{"formula": "NbAgSrO4", "sg": "Imma", "xc": "r2SCAN", "formation energy [eV/atom]": -2.51}
{"formula": "NiPd6In", "sg": "Fm-3m", "xc": "r2SCAN", "atomic volume [Å3/atom]": 15.0}
{"formula": "MoBiCsSe5", "sg": "P1", "xc": "r2SCAN", "formation energy [eV/atom]": -0.70}
{"formula": "CuNi2Li6N3(11-20) surface", "sg": "P-31m", "xc": "r2SCAN", "surface formation energy [J m⁻²]": 0.49}
{"formula": "Co5Al2Te3", "sg": "P63/mmc", "xc": "r2SCAN+rVV10", "calculated electronic band gap [eV]": 0.00}
{"formula": "MnB3", "sg": "C2/m", "xc": "r2SCAN", "calculated electronic band gap [eV]": 0.00}
{"formula": "Na12Co4O25C8Cl3", "sg": "P-1", "xc": "r2SCAN+U", "remark": "the magnetic order is undecided", "total magnetic moment per atom [μ_B/atom]": 0.10}
{"formula": "AlFe2Pa(210) surface", "sg": "Fm-3m", "xc": "r2SCAN", "remark": "perhaps lowered by a distortion", "surface formation energy [J m⁻²]": 1.54}
{"formula": "Be19Rh40Si21", "sg": "I4/m", "xc": "r2SCAN", "compression modulus [GPa]": 254}
{"formula": "NbCu3BaO5", "sg": "C2/m", "xc": "r2SCAN", "atomic volume [Å3/atom]": 14.3}
{"formula": "TiNi2BaO6", "sg": "C2/m", "xc": "r2SCAN+U", "atomic volume [Å3/atom]": 12.3}
{"formula": "Zn2Ga2O5", "sg": "C2/m", "xc": "r2SCAN", "total magnetic moment per atom [μ_B/atom]": 0.00}
{"formula": "6H-MnSrO3", "xc": "r2SCAN+U", "formation energy [eV/atom]": -2.54}
{"formula": "Al3Mn4Nb2C3", "sg": "Cmcm", "xc": "r2SCAN", "largest site-resolved magnetic moment [μ_B]": 2.18, "saturation magnetization [T]": 0.00, "absolute value of the spin polarization at EF [%]": 0.00, "FM stabilisation energy against the most favourable competing order [meV per magnetic atom]": -36}
{"formula": "Sc2Ge2Te5", "sg": "C2/m", "xc": "r2SCAN+rVV10", "formation energy [eV/atom]": -0.78}
{"formula": "VSc2N3", "sg": "P-3m1", "xc": "r2SCAN", "largest site-resolved magnetic moment [μ_B]": 1.20, "saturation magnetization [T]": 0.00, "absolute value of the spin polarization at EF [%]": 0.00, "FM stabilisation energy against the most favourable competing order [meV per magnetic atom]": -105}